According to rVV10, an isolated sheet of TlHCl2 (P21/m) (2 layers) has a computed lowest direct band-gap energy E_dir of 3.270 eV.